First-principles data

Crystal; Symmetry; Case; Theory; Remark; Result
the gas-phase ligand exchange VOCl3 + Al(CH3)3 → VO(CH3)Cl2 + Al(CH3)2Cl; -; -; ωB97M-V//ωB97X-D3(BJ); not checked against measurements; activation enthalpy at 298 K (from separated reactants, singlet path) -31.3 kJ/mol
Si2N2O; Cmc21; interstitial H, net spin 0 μB at charge +1 and 1 μB at charge 0; r2SCAN; "a lower electronic state was found; one charge is never the lowest (negative U); from an extrapolated curve; such values missed their lab check"; relaxation energy (charge 0, from the geometry of charge +1) 2.99 eV
amorphous SiO2 on β-Ga2O3(010); -; "Ga atom (bonded to 5 O at 1.89 to 2.04 Å; 2.2 Å into the β-Ga2O3 from the interface) in a stack"; HSE06 ΔSCF; "atoms' shifts narrowly missed their lab check; one small model of the interface"; core-level Ga 2p binding-energy shift (relative to the mean line inside the β-Ga2O3) 0.50 eV
Pca2₁ ZrO₂ with an uncompensated oxygen-vacancy concentration of 1.56% of the O sublattice; -; (111) film, ε_biaxial = -2%, Zr₃₂O₆₃ per cell; r2SCAN+rVV10; -; "effective coordination number of Zr 6.7; mean bond length of Zr 2.131 Å; effective coordination number of O 3.4; mean bond length of O 2.130 Å"
Ga on B's site beside a vacancy of N in free-standing monolayer h-BN; -; -; rev-vdW-DF2; such values missed their lab check; "transition level above valence band (+1/0) 1.09 eV; transition level relative to the vacuum level (+1/0) -4.88 eV; transition level above valence band (0/-1) 3.26 eV; transition level relative to the vacuum level (0/-1) -2.71 eV"
isolated neutral Li–Be atom pair; -; lowest-energy electronic solution found, classical scattering integral over the repulsive part of the pair potential, Be impact on Li at rest, energy as E_lab; scalar-relativistic r2SCAN; not checked against measurements; "nuclear stopping cross section (at 230 eV) 77.4 eV Å²; nuclear stopping cross section (at 690 eV) 90.8 eV Å²; nuclear stopping cross section (at 2299 eV) 77.9 eV Å²"
the reaction 3 Rh(C2H4)2Cp(g) + 8 SiH3Cl(g) → Rh3Si4(s) + 3 CpH(g) + 4 SiCl2(g) + 6 C2H4(g) + 21/2 H2(g); -; -; CCSD(T) with measured sublimation enthalpies and rev-vdW-DF2's formation energy of the solid; -; reaction enthalpy at 298 K 0.47 eV
H-covered Si(001)-2×1, with one Sn atom in the nearest like top site that isn't bonded to the site; -; reaction H* + H* → H2(g) (recombinative desorption) at neighbouring atoms of two dimers in one row (Si-H and Si-H), lateral cell area of 2.36 nm²; transition-state theory on RPBE//r2SCAN+rVV10; r2SCAN+rVV10 missed its lab check on barriers; "log10 of the rate constant of crossing the barrier in s⁻¹ (400 °C) -1.4; log10 of the rate constant of crossing the barrier in s⁻¹ (600 °C) 2.2; log10 of the rate constant of crossing the barrier in s⁻¹ (800 °C) 4.4; log10 of the rate constant of crossing the barrier in s⁻¹ (1000 °C) 6.0"